Simulation summary

| Formula | Case | Method | Remark | C_Q (e²qQ/h) of ¹¹⁵In [MHz] |
|---|---|---|---|---|
| amorphous InGaZnO4 | In atom (bonded to 5 O; to 6 O without the defect; 2.32 Å from the defect) at an O vacancy (charge 0; the missing O was bonded to 3 In and 1 Ga; nearest metals Ga at 1.8 Å, In at 2.0 Å, In at 2.3 Å, In at 2.6 Å and Ga at 3.6 Å) | LAK on r2SCAN geometries | such values missed their lab check, which had only other elements; a learned potential made the glass; it may ionize in a larger cell | 256 |